First-principles data

Formula; System; Theory; Remark; ΔE vs. wurtzite (B4) [meV per formula unit]
GaN in the zinc blende structure with zinc occupying 4.17% of the cation sites and oxygen 4.17% of the anion sites; fully relaxed, single Ga46Zn2N46O2 SQS; HSE06 on r²SCAN+rVV10 geometries; not checked against measurements; 18.6
AlN in the flat-layer P6_3/mmc-type hexagonal structure (planarity imposed), with Mg on 12.5% and Sn on 12.5% of cation sites; fully relaxed, single Al36Mg6Sn6N48 SQS; HSE06 on r²SCAN+rVV10 geometries; not checked against measurements; 215.3
layered hexagonal (held flat) Al0.67Sc0.33N with Be on 4.17% of the cation sites and O on 4.17% of the anion sites; stress-free, one quasi-random Al30Sc16Be2N46O2 cell; r²SCAN; not checked against measurements; 99.6
rocksalt-structured AlN with substitutional In at a cation fraction of 4.17%; fully relaxed, single Al46In2N48 SQS; r²SCAN; the same calculation in r2SCAN+rVV10 missed its lab check; 398.8
Zn+Hf co-substituted GaN in the zinc blende structure (cation site fractions: Zn 12.5%, Hf 12.5%); fully relaxed, single Ga36Zn6Hf6N48 SQS; HSE06 on r²SCAN+rVV10 geometries; not checked against measurements; 8.8
Ca+Ta co-substituted GaN in the zinc blende structure (cation site fractions: Ca 25%, Ta 12.5%); fully relaxed, single Ga30Ca12Ta6N48 SQS; r²SCAN; not checked against measurements; 43.2
Lu-substituted AlN in the layered hexagonal phase, kept flat, with Lu at 41.7% cation-site occupancy; fully relaxed, single Al28Lu20N48 SQS; LDA; not checked against measurements; 93.5
halite-structured Al0.67Sc0.33N with a cation-site Zn occupancy of 12.5% and compensating nitrogen vacancies making up 4.17% of the N sublattice; fully relaxed, single Al26Sc16Zn6N46 SQS; LDA; the same calculation in r2SCAN+rVV10 missed its lab check; -4.7
zinc blende AlN with Ca on 16.7% of the cation sites and Ti on 16.7% of the cation sites; stress-free, one quasi-random Al32Ca8Ti8N48 cell; LDA; not checked against measurements; 75.0
La-substituted Al0.83Sc0.17N in the zinc blende structure, with a La cation site fraction of 4.17%; fully relaxed, single Al38Sc8La2N48 SQS; r²SCAN; not checked against measurements; 77.2
rocksalt-structured GaN with substitutional Sc at a cation fraction of 41.7%; fully relaxed, single Ga28Sc20N48 SQS; HSE06 on r²SCAN+rVV10 geometries; the same calculation in r2SCAN+rVV10 missed its lab check; 296.6
rocksalt-structured GaN with substitutional Lu at a cation fraction of 33.3%; fully relaxed, single Ga32Lu16N48 SQS; r²SCAN; the same calculation in r2SCAN+rVV10 missed its lab check; 458.4
layered hexagonal phase of AlN with hafnium on 6.25% of the cation sites and a compensating cation-vacancy concentration of 2.08% of those sites, constrained to stay flat; fully relaxed, single Al44Hf3N48 SQS; r²SCAN; not checked against measurements; 186.4
layered hexagonal (held flat) AlN with B on 2.08% of the cation sites; stress-free, one quasi-random Al47BN48 cell; r²SCAN+rVV10; not checked against measurements; 236.7
zinc blende AlN with Zn on 12.5% of the cation sites and compensating vacancies on 4.17% of the N sites; stress-free, one quasi-random Al42Zn6N46 cell; r²SCAN+rVV10; not checked against measurements; 71.7
layered hexagonal (held flat) Al0.67Sc0.33N with Gd on 16.7% of the cation sites; stress-free, one quasi-random Al24Sc16Gd8N48 cell; r²SCAN+rVV10; not checked against measurements; 111.8
Sc-substituted AlN in the zinc blende structure, with a Sc cation site fraction of 50%; fully relaxed, single Al24Sc24N48 SQS; r²SCAN+rVV10; not checked against measurements; 167.9
Sc-substituted AlN in the layered hexagonal phase, kept flat, with Sc at 45.8% cation-site occupancy; fully relaxed, single Al26Sc22N48 SQS; HSE06 on r²SCAN+rVV10 geometries; not checked against measurements; 21.3
rock salt AlN with Ga on 50% of the cation sites; stress-free, one quasi-random Al24Ga24N48 cell; HSE06 on r²SCAN+rVV10 geometries; the same calculation in r2SCAN+rVV10 missed its lab check; 666.4
layered hexagonal phase of GaN with germanium on 12.5% of the cation sites and a compensating cation-vacancy concentration of 4.17% of those sites, constrained to stay flat; fully relaxed, single Ga40Ge6N48 SQS; GGA-PBEsol; not checked against measurements; 401.5
Ge-doped zinc-blende Zn0.67Mg0.33O (2.08% of cation sites) with 2.08% compensating cation vacancies; fully relaxed, single Zn30Mg16GeO48 SQS; r²SCAN+rVV10; not checked against measurements; 31.1
Al0.75Sc0.25N in the zinc blende structure with zinc occupying 4.17% of the cation sites and oxygen 4.17% of the anion sites; fully relaxed, single Al34Sc12Zn2N46O2 SQS; LDA; not checked against measurements; 91.9
layered hexagonal (held flat) GaN with Hf on 18.8% of the cation sites and compensating vacancies on 6.25% of the cation sites; stress-free, one quasi-random Ga36Hf9N48 cell; r²SCAN; not checked against measurements; 240.1
layered hexagonal polymorph of AlN (kept unbuckled) with lanthanum on 8.33% of all metal sites and every other basal plane left dopant-free; σ = 0, Al44La4N48 supercell; r²SCAN+rVV10; not checked against measurements; 325.4